Calculated properties

We ran r2SCAN+rVV10 on orthorhombic MnSb2S4 and found that its formation energy per atom is -0.54 eV/atom. We ran r2SCAN on Mg2Ag5Cd5 [C2/m] and found that its average volume per atom is 18.8 A^3/atom. When orthorhombic MgCuAs [#62] is calculated with r2SCAN, the net spin moment is 0.00 μB per atom. We ran r2SCAN on half-Heusler MgNiBi [F-43m] and found that its net spin moment is 0.00 μB per atom. We ran r2SCAN on a (131)-oriented surface of orthorhombic Sc4SbS2 [#63] and found that its surface energy σ is 0.98 J m⁻². When the (111) surface of YPtBi [F-43m] is calculated with r2SCAN+rVV10, the surface energy σ is 1.51 J m⁻². We ran r2SCAN+rVV10 on a (110)-oriented surface of tetragonal Rb2MgBr4 [#139] and found that its surface energy σ is 0.26 J m⁻². We ran r2SCAN on orthorhombic Fe5RhGa6 [#65] and found that its average volume per atom is 13.1 A^3/atom. We ran r2SCAN+rVV10 on Nd5SnTe5 [C2/m] and found that its lowest E_f (antisite pair) is 0.87 eV. When Zr4Re2N [Fd-3m] is calculated with r2SCAN, the bulk modulus K is 194 GPa. We ran the study of adsorption in HSE06+D4 (starting from r2SCAN+rVV10's structures) on a (10-1)-oriented surface of monoclinic BiScSe3 [#11] and found that its HSE06-D4 adsorption energy of CO is -0.66 eV. When rhombohedral Ta12Al [#166] is calculated with r2SCAN, the mass per unit volume is 15.42 g/cc, the ΔE vs. competing phases is 155 meV per atom, the cohesive energy (E_coh) is 7.55 eV/atom and the DOS at E_F is 0.86 per eV per atom.